Relaxed structures from a DFT study of these cases:
- C on O's site with added H near the interface of amorphous SiO2 on amorphous InGaZnO4
- C on O's site near the interface of amorphous SiO2 on amorphous InGaZnO4

They can include metastable forms and reference structures, such as a clean host or a free molecule. Learned potentials proposed many of the starting structures, and made any amorphous part.

A periodic cell (CGa20In20O149Si35Zn20, charge +2), relaxed in r2SCAN:
245
Lattice="11 0 0 0 11 0 0 0 26.3236" pbc="T T T"
O 6.82 4.618 -0.001
O 7.463 9.989 0.037
Si 9.122 10.158 -0.001
O 4.622 10.354 0.015
O 1.457 7.534 0.233
O 6.65 1.935 0.333
O 9.596 0.601 0.394
O 4.589 3.764 0.52
Ga 6.166 0.207 0.645
Zn 8.723 2.225 0.611
Zn 0.412 5.82 0.659
O 1.903 10.4 0.657
O 2.16 2.506 0.768
In 5.249 5.818 0.837
O 9.488 6.182 1.058
O 6.377 7.575 1.137
O 9.778 9.123 1.123
Ga 0.675 9.019 1.25
In 8.325 7.639 1.827
Zn 3.026 3.821 2.014
In 1.877 0.975 2.186
O 8.999 3.237 2.224
O 0.998 4.797 2.315
O 6.208 10.893 2.432
O 4.317 5.306 2.672
Ga 10.653 3.583 2.886
C 0.875 7.932 2.892
Zn 5.118 9.412 3.08
O 6.016 2.791 3.173
O 2.055 7.683 3.157
O 0.802 10.324 3.15
O 3.538 10.639 3.172
O 0.433 1.994 3.331
O 3.145 2.365 3.452
Zn 7.87 2.446 3.547
O 8.2 8.529 3.678
Ga 5.64 4.47 3.781
In 5.003 1.141 3.934
Zn 3.795 6.752 3.909
O 7.081 5.595 3.952
Zn 7.526 10.298 3.971
O 5.181 7.952 4.252
Ga 2.218 10.021 4.316
O 8.578 0.826 4.378
Zn 0.848 5.559 4.353
O 10.347 4.357 4.605
In 10.171 8.024 4.594
In 10.671 0.575 4.691
Zn 6.958 7.365 4.971
O 5.895 10.542 5.013
O 2.551 5.941 5.057
Ga 2.648 2.19 5.259
O 1.851 0.517 5.461
O 4.846 4.476 5.452
In 8.422 4.906 5.461
O 7.373 3.079 5.593
O 2.812 8.902 5.605
O 10.769 9.701 5.655
O 8.771 6.94 5.8
O 4.359 1.812 5.913
O 0.35 6.837 6.045
Zn 4.962 9.144 6.056
O 1.926 3.52 6.324
O 10.272 1.738 6.431
Ga 3.315 4.886 6.443
In 8.14 1.307 6.531
Zn 10.921 3.557 6.544
Ga 2.038 7.446 6.51
Ga 5.741 3.417 6.735
O 6.287 7.87 6.945
O 8.27 10.36 7.194
O 9.498 4.74 7.328
In 2.072 10.41 7.354
O 3.251 6.396 7.485
Ga 10.101 6.59 7.467
Zn 10.139 9.704 7.503
O 6.222 1.722 7.625
O 6.668 4.862 7.618
O 4.261 10.091 7.639
Ga 4.551 0.914 7.703
O 4.077 3.814 7.93
Ga 7.593 8.795 7.891
O 1.605 8.509 8.056
O 2.769 1.243 8.168
O 9.291 8.062 8.258
Zn 5.628 6.582 8.37
Zn 10.432 1.55 8.546
O 8.571 2.203 8.519
Ga 2.428 2.991 8.511
O 0.344 10.858 8.497
Ga 7.996 4.023 8.661
O 0.469 6.075 8.716
O 0.575 3.211 8.77
In 2.317 6.975 9.417
Ga 6.794 1.468 9.484
O 4.373 7.658 9.538
O 6.915 9.181 9.568
O 5.015 0.725 9.71
Ga 10.802 4.674 9.68
O 6.646 3.302 9.927
Zn 4.866 4.106 9.918
O 8.973 4.942 9.941
In 4.814 9.616 9.856
Zn 0.891 9.698 10.109
O 3.143 3.03 10.277
O 6.277 6.093 10.406
O 3.501 5.554 10.578
O 2.836 10.135 10.768
O 7.651 0.708 10.898
O 10.286 10.44 10.885
In 8.368 9.656 10.993
In 3.139 1.135 11.055
O 1.359 8.022 11.053
Ga 7.926 5.87 11.227
O 0.545 5.004 11.334
Ga 4.79 6.743 11.336
O 9.755 2.562 11.424
Zn 2.366 4.287 11.549
O 8.936 7.348 11.662
Ga 10.565 0.965 11.919
In 7.73 2.651 11.886
O 1.27 1.663 11.992
O 4.793 8.544 12.031
O 5.671 2.525 12.331
In 0.135 6.942 12.359
Zn 10.546 3.889 12.623
O 7.589 4.664 12.582
In 2.706 8.961 12.76
O 7.59 9.505 12.91
O 3.584 1.126 13.111
O 4.569 5.761 13.075
O 2.188 6.903 13.362
O 9.903 0.091 13.457
Si 5.1 1.564 13.547
O 2.456 4.211 13.472
O 10.202 5.545 13.638
Zn 8.502 7.895 13.589
Ga 5.756 9.223 13.559
O 5.922 0.163 13.653
O 10.399 8.422 13.685
O 1.352 10.195 13.733
Zn 7.892 0.208 13.897
In 5.952 4.26 13.919
Si 3.116 5.668 13.901
In 1.895 2.1 14.029
O 8.198 2.131 14.034
O 10.835 2.719 14.134
Si 10.828 9.912 14.157
O 6.596 7.739 14.386
O 4.058 9.226 14.506
O 5.106 2.57 14.782
Si 9.455 2.587 14.992
Si 9.74 5.498 15.193
O 8.629 6.691 15.406
O 9.08 4.068 15.542
O 3.416 5.702 15.484
O 6.355 5.308 15.571
Si 6.971 6.754 15.635
O 10.374 10.038 15.721
O 2.077 2.083 16.001
O 0.027 5.743 16.117
Si 4.023 9.718 16.077
O 9.723 1.573 16.215
O 5.37 10.598 16.235
O 7.884 10.8 16.393
O 2.723 10.572 16.477
Si 9.496 0.029 16.646
O 4.367 3.767 17.036
Si 3.57 5.148 17.011
O 6.617 7.456 17.039
Si 2.447 1.044 17.149
O 4.177 8.495 17.106
Si 6.495 0.205 17.2
O 6.298 1.802 17.334
O 2.067 4.98 17.612
Si 0.554 5.543 17.622
Si 4.96 2.554 17.897
Si 5.226 7.533 17.876
O 3.78 1.446 18.002
O 4.433 6.137 17.967
O 1.234 0.955 18.215
O 9.878 10.782 18.181
O 0.538 7.018 18.295
O 10.555 4.567 18.453
O 6.448 10.55 18.679
Si 10.879 0.738 19.041
O 10.012 2.09 19.271
O 5.707 8.105 19.323
O 5.405 3.132 19.354
O 2.58 8.117 19.612
Si 10.319 3.599 19.727
Si 1.135 7.388 19.734
Si 5.841 9.641 19.866
O 3.144 4.039 20.296
O 4.318 9.995 20.317
O 0.239 0.055 20.45
O 0.149 8.404 20.519
O 0.667 3.488 20.599
Si 4.72 3.896 20.582
O 1.331 6.026 20.58
O 9.145 4.179 20.714
O 5.264 5.411 20.814
Si 3.312 8.855 20.861
Si 1.792 4.543 20.995
O 6.713 9.834 21.21
Si 0.589 9.751 21.317
O 2.16 9.617 21.707
O 4.031 7.689 21.756
O 4.96 3.061 21.95
Si 5.001 6.428 22.039
Si 8.828 4.016 22.288
O 6.456 6.986 22.439
O 7.547 3.07 22.514
O 1.974 4.556 22.595
O 10.794 9.861 22.706
Si 6.693 10.415 22.734
O 8.874 8.062 22.846
O 6.044 0.892 22.852
Si 6.094 2.492 22.937
O 10.159 3.49 23.049
O 8.516 5.439 23.081
O 8.267 10.623 23.113
Si 7.826 6.915 23.238
O 4.382 5.543 23.288
Si 9.397 9.511 23.373
Si 2.911 5.039 23.788
O 5.954 9.426 23.761
O 2.278 6.393 24.442
O 5.738 2.984 24.454
Si 10.514 3.501 24.628
O 2.9 3.766 24.823
O 0.663 2.407 24.923
O 7.535 7 24.858
O 2.788 9.133 24.912
O 9.672 9.476 24.969
O 2.893 0.971 25.107
O 10.854 4.985 25.264
Si 2.194 2.43 25.45
O 9.065 3.251 25.357
Si 2.671 7.583 25.446
In 6.017 8.481 25.525
In 8.668 5.346 25.666
Si 3.065 10.492 25.777
Si 5.907 3.268 26.028
O 4.194 7.255 26.003

A periodic cell (CGa20In20O149Si35Zn20), relaxed in r2SCAN:
245
Lattice="11 0 0 0 11 0 0 0 26.3236" pbc="T T T"
O 7.477 10.026 0.022
Si 9.151 10.15 0.019
O 4.641 10.398 0.031
O 6.86 4.668 0.055
O 9.639 0.59 0.404
O 6.672 1.978 0.372
O 1.534 7.663 0.388
O 4.606 3.815 0.519
Zn 8.794 2.225 0.619
Ga 6.193 0.247 0.653
O 2.158 2.453 0.729
O 1.958 10.411 0.715
In 5.269 5.862 0.88
O 9.467 6.156 1.22
O 6.326 7.697 1.229
O 9.756 9.114 1.151
Zn 0.449 6.246 1.389
Ga 0.671 9.012 1.615
In 8.315 7.681 1.872
Zn 3.013 3.823 1.958
In 1.954 0.97 2.203
O 9.109 3.17 2.263
O 1.135 4.595 2.274
O 6.224 10.87 2.438
O 4.305 5.367 2.685
Zn 5.109 9.301 2.798
Ga 10.751 3.544 2.944
C 0.671 7.562 3.025
O 0.771 10.385 3.052
O 6.027 2.807 3.205
O 3.599 10.583 3.187
O 2.102 8.078 3.267
O 3.238 2.346 3.386
O 0.61 2.043 3.519
Zn 7.875 2.474 3.542
O 8.162 8.548 3.723
Ga 5.606 4.499 3.775
Zn 3.632 6.898 3.807
In 5.019 1.102 3.949
O 7.064 5.622 3.929
Zn 7.512 10.32 3.97
Zn 0.812 5.819 4.107
O 5.138 8.037 4.215
Ga 2.22 9.778 4.167
O 8.613 0.842 4.344
O 10.4 4.457 4.587
In 10.17 8.074 4.631
In 10.707 0.57 4.7
Zn 6.908 7.382 4.949
Ga 2.577 2.149 5.144
O 2.495 5.997 5.051
O 6.04 10.704 5.171
O 1.873 0.441 5.363
In 8.459 4.951 5.404
O 4.84 4.517 5.453
O 7.387 3.139 5.605
O 2.804 8.95 5.73
O 10.734 9.746 5.705
O 8.741 6.971 5.821
O 4.298 1.827 5.883
Zn 4.963 9.217 5.965
O 0.315 6.939 6.163
O 1.932 3.475 6.299
O 10.241 1.801 6.389
Zn 10.93 3.622 6.425
Ga 3.261 4.89 6.368
In 8.09 1.298 6.464
Ga 2.027 7.455 6.544
Ga 5.729 3.462 6.724
O 6.255 7.89 6.907
O 9.486 4.761 7.326
In 2.069 10.418 7.264
O 8.254 10.419 7.301
O 3.186 6.344 7.506
Ga 10.075 6.618 7.51
Zn 10.111 9.739 7.547
Ga 4.55 0.933 7.621
O 6.202 1.769 7.601
O 4.311 10.109 7.619
O 6.637 4.89 7.657
Ga 7.56 8.804 7.847
O 4.072 3.819 7.904
O 2.785 1.213 8.189
O 1.652 8.559 8.178
Zn 5.622 6.578 8.331
O 9.25 8.092 8.298
Zn 10.436 1.593 8.431
Ga 2.433 2.976 8.446
O 0.36 10.908 8.449
O 8.554 2.201 8.487
Ga 8.01 4.026 8.617
O 0.594 3.222 8.749
O 0.421 6.122 8.8
Ga 6.821 1.454 9.444
In 2.331 6.935 9.431
O 4.395 7.626 9.525
O 6.887 9.139 9.543
O 5.052 0.719 9.706
Ga 10.815 4.649 9.678
Zn 4.87 4.088 9.85
In 4.798 9.61 9.758
O 6.657 3.29 9.918
O 8.982 4.88 9.957
Zn 0.956 9.63 9.984
O 3.149 3.019 10.241
O 6.312 6.093 10.424
O 3.532 5.533 10.589
O 2.87 10.109 10.754
O 10.34 10.336 10.841
O 7.705 0.689 10.868
In 8.402 9.601 10.881
In 3.183 1.114 10.985
O 1.407 7.998 11.089
Ga 7.953 5.847 11.219
O 0.577 4.96 11.336
Ga 4.819 6.727 11.325
O 9.802 2.518 11.403
Zn 2.402 4.251 11.537
O 8.987 7.308 11.647
Ga 10.602 0.894 11.82
In 7.769 2.671 11.81
O 1.301 1.595 11.96
O 4.787 8.498 12.048
O 5.731 2.508 12.34
In 0.161 6.903 12.345
Zn 10.599 3.832 12.612
O 7.627 4.649 12.588
In 2.713 8.935 12.731
O 7.588 9.462 12.797
O 3.628 1.113 13.066
O 4.594 5.728 13.085
O 9.941 0.057 13.392
O 2.204 6.866 13.382
Si 5.137 1.54 13.534
O 2.484 4.168 13.466
Zn 8.524 7.897 13.545
Ga 5.77 9.203 13.528
O 5.955 0.132 13.642
Zn 7.929 0.207 13.647
O 10.227 5.5 13.621
O 10.419 8.39 13.681
O 1.377 10.164 13.766
In 5.982 4.228 13.901
Si 3.136 5.63 13.897
In 1.917 2.029 13.985
O 8.232 2.099 13.981
O 10.87 2.683 14.139
Si 10.838 9.886 14.137
O 6.66 7.775 14.412
O 4.082 9.227 14.507
O 5.138 2.535 14.781
Si 9.47 2.545 14.959
Si 9.758 5.452 15.168
O 8.662 6.652 15.404
O 9.085 4.026 15.511
O 6.361 5.314 15.542
O 3.427 5.67 15.487
Si 7.011 6.744 15.631
O 10.333 10.02 15.688
O 2.126 2.04 15.96
O 0.051 5.68 16.093
Si 4.049 9.715 16.073
O 9.711 1.544 16.199
O 5.357 10.645 16.251
O 2.73 10.531 16.506
O 7.873 10.775 16.49
Si 9.48 0.005 16.644
Si 3.588 5.139 17.014
Si 2.464 1.023 17.134
O 4.383 3.756 17.056
O 6.663 7.417 17.056
O 4.236 8.488 17.096
Si 6.483 0.214 17.239
O 6.303 1.815 17.405
O 2.087 4.98 17.627
Si 0.563 5.514 17.605
Si 4.948 2.551 17.942
Si 5.265 7.518 17.877
O 3.777 1.434 18.013
O 4.455 6.131 17.967
O 1.243 0.975 18.192
O 9.924 10.756 18.167
O 0.506 6.999 18.259
O 10.571 4.534 18.434
O 6.389 10.555 18.715
Si 10.899 0.733 19.024
O 10.021 2.075 19.256
O 5.721 8.092 19.332
O 5.325 3.129 19.417
O 2.535 8.079 19.6
Si 10.312 3.585 19.72
Si 1.07 7.388 19.707
Si 5.801 9.627 19.89
O 4.265 9.948 20.314
O 0.273 0.07 20.439
O 3.105 4.152 20.381
O 0.086 8.436 20.448
O 0.649 3.494 20.616
O 1.207 6.045 20.588
Si 4.671 3.906 20.657
O 9.105 4.162 20.653
O 5.307 5.384 20.898
Si 3.264 8.806 20.858
Si 1.719 4.593 21.056
O 6.656 9.844 21.237
Si 0.548 9.744 21.3
O 3.991 7.645 21.74
O 2.109 9.556 21.706
O 4.848 3.034 22.01
Si 4.966 6.408 22.105
Si 8.754 4.007 22.229
O 7.44 3.094 22.407
O 6.377 7.006 22.577
O 1.85 4.65 22.656
O 10.734 9.852 22.669
Si 6.66 10.43 22.763
O 6.01 0.906 22.886
O 8.814 8.063 22.86
Si 6.04 2.508 22.961
O 10.039 3.384 22.979
O 8.461 5.442 22.973
O 8.238 10.629 23.116
O 4.289 5.532 23.314
Si 7.802 6.89 23.288
Si 9.357 9.505 23.385
O 5.924 9.446 23.787
Si 2.82 5.066 23.862
O 5.78 3.027 24.483
Si 10.441 3.499 24.555
O 2.253 6.414 24.571
O 2.867 3.741 24.813
O 0.618 2.421 24.863
O 7.576 6.978 24.918
O 2.822 9.146 24.936
O 9.662 9.476 24.967
O 2.853 0.951 25.06
O 10.744 5.007 25.076
O 9.02 3.214 25.342
Si 2.138 2.403 25.423
Si 2.667 7.627 25.548
In 6.022 8.509 25.55
In 8.785 5.35 25.772
Si 3.057 10.509 25.812
O 4.228 7.281 26.027
Si 5.945 3.319 26.063

A periodic cell (CGa20In20O149Si35Zn20, net moment 2 μB), relaxed in r2SCAN:
245
Lattice="11 0 0 0 11 0 0 0 26.3236" pbc="T T T"
O 6.811 4.642 0.026
O 4.67 10.359 0.004
Si 9.111 10.121 0.062
O 9.616 0.599 0.276
O 6.638 1.978 0.415
O 1.645 7.471 0.383
O 4.572 3.825 0.545
Zn 8.776 2.201 0.605
Ga 6.187 0.234 0.677
Zn 0.368 5.933 0.699
O 2.18 2.509 0.767
O 2.064 10.372 0.783
In 5.275 5.876 0.876
O 9.438 6.136 1.078
O 6.372 7.648 1.193
O 9.528 9.184 1.296
Ga 1.339 8.765 1.816
In 8.349 7.636 1.912
Zn 2.985 3.915 2.017
In 1.962 1.014 2.228
O 9.047 3.268 2.185
O 1.041 4.769 2.229
O 6.153 10.795 2.449
O 4.324 5.427 2.695
Zn 4.838 9.327 2.719
O 2.986 8.487 2.788
Ga 10.695 3.601 2.878
C 0.189 7.559 2.939
O 0.898 10.274 3.136
O 6.034 2.86 3.161
O 0.456 2.003 3.311
O 3.625 10.951 3.292
Zn 7.894 2.493 3.49
O 3.153 2.56 3.465
Ga 5.596 4.532 3.779
Zn 3.745 6.997 3.827
O 8.106 8.503 3.789
Zn 7.508 10.307 3.846
In 5.111 1.215 4.021
O 7.058 5.641 3.955
Zn 0.795 5.868 4.028
O 8.622 0.843 4.228
Ga 2.391 9.877 4.165
O 5.203 8.212 4.353
O 10.389 4.484 4.543
In 10.706 0.57 4.648
In 10.003 8.086 4.741
O 2.469 6.116 4.949
Zn 6.874 7.378 5.006
Ga 2.617 2.21 5.201
O 6.247 10.897 5.274
O 1.824 0.547 5.404
In 8.427 4.908 5.423
O 4.811 4.569 5.453
O 7.33 3.115 5.579
O 2.688 8.987 5.701
O 10.547 9.788 5.716
O 4.319 1.884 5.931
O 8.674 6.915 5.92
Zn 5.132 9.331 6.008
O 0.253 6.95 6.125
O 10.165 1.806 6.324
O 1.911 3.551 6.304
Ga 3.215 4.968 6.313
In 7.975 1.202 6.363
Zn 10.904 3.606 6.377
Ga 1.943 7.512 6.53
Ga 5.68 3.48 6.735
O 6.28 7.922 6.999
O 9.494 4.728 7.322
In 2.061 10.467 7.264
O 3.083 6.385 7.457
Ga 10.038 6.6 7.515
O 8.206 10.491 7.524
O 6.188 1.807 7.625
Zn 10.083 9.792 7.601
O 4.296 10.135 7.579
Ga 4.556 0.958 7.7
O 6.644 4.887 7.651
O 4.051 3.888 7.912
Ga 7.579 8.81 7.95
O 2.786 1.254 8.213
O 1.618 8.597 8.171
O 9.278 8.105 8.322
Zn 10.4 1.617 8.36
Zn 5.694 6.58 8.39
O 0.362 10.955 8.445
O 8.539 2.196 8.47
Ga 2.429 3.026 8.455
Ga 8.003 4.003 8.613
O 0.589 3.22 8.761
O 0.402 6.125 8.786
Ga 6.881 1.438 9.416
In 2.31 6.946 9.41
O 4.377 7.617 9.507
O 6.877 9.056 9.648
O 5.075 0.693 9.697
Ga 10.798 4.65 9.668
In 4.798 9.593 9.775
O 6.662 3.273 9.93
Zn 4.878 4.086 9.858
O 8.964 4.901 9.937
Zn 0.942 9.636 9.974
O 3.161 3.028 10.252
O 6.278 6.06 10.43
O 3.49 5.545 10.589
O 2.861 10.109 10.737
O 10.336 10.336 10.839
O 7.699 0.678 10.883
In 8.399 9.607 10.94
In 3.154 1.116 10.969
O 1.392 8 11.084
Ga 7.934 5.831 11.222
O 0.55 4.962 11.332
Ga 4.783 6.718 11.327
O 9.774 2.527 11.414
Zn 2.378 4.252 11.538
O 8.961 7.293 11.668
Ga 10.581 0.904 11.81
In 7.742 2.654 11.823
O 1.28 1.607 11.953
O 4.77 8.493 12.04
O 5.705 2.509 12.348
In 0.144 6.9 12.341
Zn 10.579 3.834 12.617
O 7.611 4.64 12.595
In 2.694 8.931 12.722
O 7.585 9.457 12.856
O 3.599 1.1 13.053
O 4.568 5.716 13.085
O 9.922 0.059 13.385
O 2.185 6.862 13.383
Si 5.103 1.529 13.53
O 2.455 4.161 13.469
Ga 5.753 9.189 13.532
O 5.926 0.125 13.632
O 10.234 5.499 13.642
Zn 8.511 7.872 13.569
Zn 7.906 0.202 13.711
O 10.41 8.392 13.675
O 1.365 10.173 13.747
In 5.953 4.211 13.899
Si 3.111 5.621 13.899
In 1.896 2.017 13.988
O 8.207 2.096 14.006
O 10.851 2.68 14.144
Si 10.828 9.891 14.123
O 6.613 7.737 14.404
O 4.058 9.206 14.499
O 5.088 2.521 14.78
Si 9.456 2.544 14.971
Si 9.746 5.451 15.183
O 8.636 6.646 15.393
O 9.076 4.025 15.527
O 6.348 5.28 15.548
O 3.404 5.657 15.49
Si 6.98 6.719 15.625
O 10.346 10.027 15.682
O 2.075 2.006 15.971
O 0.015 5.693 16.136
Si 4.031 9.689 16.066
O 9.702 1.544 16.213
O 5.354 10.601 16.231
O 7.874 10.758 16.446
O 2.719 10.509 16.503
Si 9.48 -0.001 16.636
Si 3.567 5.123 17.017
Si 2.444 0.995 17.141
O 4.363 3.741 17.058
O 6.641 7.393 17.051
O 4.215 8.465 17.091
Si 6.482 0.187 17.205
O 6.295 1.787 17.348
O 2.067 4.959 17.632
Si 0.544 5.502 17.638
Si 4.949 2.523 17.911
Si 5.247 7.501 17.876
O 3.773 1.412 17.995
O 4.432 6.116 17.97
O 1.245 0.924 18.229
O 9.904 10.738 18.162
O 0.507 6.98 18.308
O 10.559 4.515 18.472
O 6.403 10.538 18.685
Si 10.887 0.686 19.044
O 10.023 2.039 19.285
O 5.715 8.085 19.325
O 5.378 3.079 19.382
O 2.551 8.099 19.606
Si 10.315 3.549 19.749
Si 1.116 7.353 19.743
Si 5.83 9.622 19.879
O 4.301 9.955 20.329
O 3.129 3.974 20.353
O 0.228 10.99 20.454
O 0.657 3.454 20.632
Si 4.71 3.843 20.621
O 1.336 5.984 20.566
O 0.129 8.349 20.55
O 9.128 4.122 20.717
O 5.247 5.364 20.815
Si 3.291 8.817 20.866
Si 1.78 4.511 21.032
O 6.716 9.852 21.201
Si 0.564 9.7 21.352
O 4.01 7.639 21.735
O 2.142 9.571 21.72
O 4.971 3.021 21.989
Si 4.992 6.391 22.039
Si 8.822 3.994 22.303
O 6.449 6.954 22.403
O 7.549 3.039 22.541
O 1.941 4.579 22.628
O 10.785 9.816 22.744
O 8.86 8.037 22.85
Si 6.706 10.389 22.75
O 6.058 0.866 22.904
Si 6.102 2.466 22.996
O 8.497 5.427 23.049
O 10.164 3.496 23.054
O 8.28 10.585 23.131
Si 7.804 6.895 23.237
O 4.367 5.513 23.282
Si 9.392 9.463 23.443
O 5.954 9.357 23.711
Si 2.9 5.036 23.822
O 5.75 2.972 24.504
O 2.292 6.397 24.483
Si 10.516 3.529 24.642
O 2.914 3.739 24.814
O 7.503 6.97 24.846
O 0.665 2.432 24.922
O 2.799 9.127 24.955
O 9.64 9.373 25.03
O 2.874 0.946 25.118
O 10.845 5.016 25.263
O 9.06 3.264 25.35
Si 2.192 2.414 25.464
Si 2.738 7.576 25.491
In 6.065 8.527 25.545
In 8.658 5.346 25.689
Si 3.088 10.484 25.83
O 4.291 7.25 25.928
Si 5.894 3.296 26.085
O 7.425 10.097 26.237

A periodic cell (CGa20In20O149Si35Zn20, charge -2), relaxed in r2SCAN:
245
Lattice="11 0 0 0 11 0 0 0 26.3236" pbc="T T T"
Si 8.878 10.33 0.013
O 4.556 10.372 0.041
O 6.845 4.657 0.071
O 6.521 2.064 0.453
O 4.53 4.008 0.511
O 1.71 7.412 0.491
Ga 6.023 0.326 0.633
Zn 8.733 2.337 0.603
Zn 0.394 5.883 0.59
O 9.534 6.386 0.623
O 2.258 2.432 0.7
O 1.971 10.358 0.818
In 5.435 5.987 1.005
O 6.636 7.674 1.168
O 8.98 9.704 1.49
Zn 3.006 3.936 1.942
In 8.792 7.674 2.018
Ga 1.229 8.664 1.967
O 9.078 3.421 2.136
O 1.113 4.722 2.089
In 1.991 1.027 2.239
O 6.142 10.862 2.398
O 4.363 5.496 2.742
O 2.951 8.536 2.845
Zn 4.886 9.377 2.809
Ga 10.751 3.677 2.85
C 10.88 7.601 2.915
O 6.038 2.927 3.173
O 0.912 10.388 3.235
O 0.468 2.063 3.262
Zn 7.879 10.387 3.258
O 3.172 2.596 3.441
O 3.679 10.988 3.373
Zn 7.925 2.663 3.471
Ga 5.605 4.585 3.824
Zn 0.794 6.092 3.751
O 8.029 8.582 3.822
Zn 3.703 7.028 3.854
In 5.228 1.223 4.045
O 7.072 5.676 4.001
O 8.653 0.965 4.062
Ga 2.417 9.903 4.18
O 5.154 8.238 4.401
O 10.434 4.563 4.507
In 10.732 0.659 4.63
In 10.014 8.286 4.758
O 2.388 6.156 4.964
Zn 6.913 7.467 4.963
Ga 2.679 2.235 5.185
O 6.372 10.951 5.281
In 8.49 4.985 5.429
O 1.817 0.625 5.48
O 4.82 4.613 5.495
O 7.395 3.167 5.562
O 2.625 9.064 5.751
O 10.006 10.075 5.802
O 4.362 1.909 5.945
O 8.696 6.977 5.982
Zn 5.269 9.433 5.981
In 7.997 1.123 6.216
O 10.161 1.922 6.257
O 1.966 3.557 6.33
Zn 10.96 3.706 6.255
Ga 3.192 5.008 6.276
O 0.214 7.265 6.257
Ga 1.957 7.55 6.533
Ga 5.739 3.508 6.732
O 6.306 7.986 7.019
O 9.581 4.782 7.343
In 2.154 10.539 7.307
O 3.047 6.387 7.467
Ga 9.996 6.72 7.527
O 6.286 1.867 7.583
O 4.359 10.175 7.55
Ga 4.677 0.99 7.737
O 6.7 4.905 7.678
Zn 10.025 9.953 7.712
O 7.976 10.718 7.908
O 4.138 3.936 7.968
Ga 7.539 8.886 8.021
Zn 10.541 1.749 8.242
O 2.909 1.289 8.338
Zn 5.698 6.562 8.332
O 1.74 8.688 8.277
O 0.417 0.049 8.421
O 9.259 8.259 8.389
O 8.693 2.217 8.482
Ga 2.542 3.084 8.498
Ga 8.06 3.965 8.598
O 0.716 3.295 8.818
O 0.344 6.263 8.854
Ga 7.173 1.203 9.262
In 2.309 6.973 9.423
O 4.43 7.569 9.492
Ga 10.812 4.712 9.631
O 5.253 0.624 9.66
O 6.869 8.885 9.75
In 4.83 9.559 9.741
O 6.783 3.129 9.887
Zn 5.049 4.01 9.87
O 8.972 4.899 9.94
Zn 1.018 9.63 9.953
O 3.305 3.062 10.321
O 6.199 5.851 10.486
O 3.347 5.63 10.671
O 2.942 10.102 10.749
O 10.388 10.258 10.79
O 7.824 0.563 10.925
In 3.228 1.113 10.921
In 8.482 9.438 10.921
Ga 7.91 5.762 11.225
O 1.414 8.021 11.151
O 0.532 4.938 11.338
Ga 4.746 6.667 11.324
O 9.789 2.49 11.403
Zn 2.367 4.226 11.551
Ga 10.592 0.857 11.716
In 7.741 2.6 11.734
O 8.941 7.229 11.678
O 1.305 1.545 11.898
O 4.764 8.412 12.072
O 5.721 2.462 12.347
In 0.185 6.851 12.353
Zn 10.558 3.795 12.6
O 7.647 4.57 12.61
In 2.704 8.904 12.727
O 7.59 9.366 12.833
O 3.606 1.067 13.044
O 4.564 5.635 13.113
O 9.947 0.019 13.315
Zn 7.916 0.186 13.447
O 2.186 6.816 13.431
Si 5.113 1.479 13.523
O 2.432 4.107 13.496
Ga 5.768 9.136 13.521
O 5.931 0.069 13.593
Zn 8.52 7.813 13.588
O 10.241 5.46 13.651
O 10.414 8.356 13.657
O 1.374 10.145 13.78
In 5.976 4.15 13.886
Si 3.106 5.56 13.916
In 1.875 1.934 13.952
O 8.203 2.033 13.971
O 10.847 2.631 14.134
Si 10.822 9.863 14.094
O 6.616 7.71 14.456
O 4.064 9.173 14.503
O 5.111 2.461 14.783
Si 9.441 2.477 14.938
Si 9.741 5.385 15.179
O 8.637 6.584 15.405
O 9.063 3.959 15.507
O 6.343 5.228 15.549
O 3.391 5.617 15.514
Si 6.981 6.662 15.645
O 10.297 9.99 15.644
O 2.031 1.898 15.956
O 0.001 5.623 16.148
Si 4.038 9.646 16.065
O 9.673 1.494 16.202
O 5.335 10.594 16.228
O 2.708 10.421 16.536
O 7.854 10.697 16.529
Si 9.455 10.951 16.628
Si 3.553 5.098 17.037
Si 2.424 0.918 17.141
O 4.332 3.705 17.081
O 6.667 7.306 17.096
O 4.258 8.421 17.084
Si 6.456 0.161 17.221
O 6.282 1.764 17.358
O 2.055 4.957 17.666
Si 0.518 5.457 17.654
Si 4.923 2.476 17.914
Si 5.263 7.457 17.896
O 3.757 1.358 17.976
O 4.426 6.084 17.992
O 9.928 10.672 18.143
O 1.261 0.848 18.275
O 0.416 6.937 18.324
O 10.556 4.438 18.474
O 6.319 10.528 18.705
Si 10.885 0.605 19.062
O 10.032 1.966 19.296
O 5.702 8.065 19.344
O 5.33 3 19.401
O 2.456 8.094 19.595
Si 10.297 3.483 19.755
Si 1.043 7.313 19.754
Si 5.771 9.607 19.904
O 4.231 9.906 20.338
O 3.074 3.879 20.378
O 1.314 5.929 20.527
O 0.167 10.9 20.485
Si 4.657 3.764 20.637
O 0.06 8.271 20.616
O 0.615 3.418 20.675
O 9.075 4.052 20.674
O 5.178 5.293 20.782
Si 3.219 8.769 20.868
Si 1.748 4.475 21.058
O 6.649 9.888 21.218
Si 0.495 9.627 21.42
O 3.937 7.565 21.692
O 2.081 9.503 21.753
O 4.929 2.956 22.006
Si 4.954 6.343 21.993
O 6.428 6.942 22.221
Si 8.78 3.95 22.269
O 7.502 3.003 22.514
O 1.926 4.637 22.639
O 10.741 9.752 22.829
Si 6.658 10.364 22.795
O 8.823 8.007 22.885
O 6.026 0.846 23.006
Si 6.069 2.451 23.037
O 10.126 3.443 22.993
O 8.451 5.41 22.958
O 8.245 10.546 23.138
Si 7.719 6.871 23.153
O 4.378 5.477 23.259
Si 9.33 9.422 23.528
O 5.918 9.276 23.694
Si 2.922 4.988 23.851
O 5.742 3.043 24.512
Si 10.515 3.501 24.585
O 2.391 6.318 24.609
O 2.931 3.61 24.721
O 7.321 6.89 24.721
O 0.631 2.369 24.877
O 2.777 0.839 25.037
O 2.751 9.056 25.001
O 10.941 4.958 25.13
O 9.481 9.35 25.143
O 9.031 3.31 25.272
Si 2.163 2.325 25.408
In 8.615 5.366 25.536
Si 2.789 7.532 25.609
In 6.109 8.531 25.591
Si 2.982 10.433 25.863
O 4.354 7.293 26.04
O 7.239 10.335 25.996
Si 5.843 3.394 26.102
O 9.495 0.776 26.308
